Simulation summary

CeCu₂P₂ (cerium copper phosphide) [P3̄m1, No. 164] | r²SCAN | computed E<sub>g</sub>^dir 0.53 eV
C<sub>6</sub>PF<sub>15</sub> [R-3] | r2SCAN+rVV10 | computed E<sub>g</sub>^dir 5.22 eV
La<sub>2</sub>AgGaSe<sub>5</sub> [Cmc2<sub>1</sub>] | HSE | computed E<sub>g</sub>^dir 1.69 eV | computed fundamental gap including spin–orbit effects 1.55 eV
Sr3Al2PuO9 [P-3m1] | HSE | computed E<sub>g</sub>^dir 2.18 eV
BaSiF<sub>6</sub> [Fm-3m] | HSE | computed E<sub>g</sub>^dir 9.05 eV | computed fundamental gap including spin–orbit effects 9.04 eV
La<sub>2</sub>(CN<sub>2</sub>)NI [Cmmm] | HSE | computed E<sub>g</sub>^dir 3.12 eV | computed fundamental gap including spin–orbit effects 2.50 eV | computed spin-orbit-corrected direct band-gap energy 3.11 eV
CsYCdTe3 [Cmcm] | HSE | computed E<sub>g</sub>^dir 2.30 eV | computed fundamental gap including spin–orbit effects 1.97 eV | computed spin-orbit-corrected direct band-gap energy 2.03 eV
Mg<sub>6</sub>ZrO<sub>8</sub> [Fm-3m] | GW (G₀W₀@r2SCAN) | computed E<sub>g</sub>^dir 7.53 eV | VBM quasiparticle weight Z 0.79 | renormalisation factor Z at the conduction-band minimum 0.86 | computed fundamental gap including spin–orbit effects 7.48 eV | computed spin-orbit-corrected direct band-gap energy 7.51 eV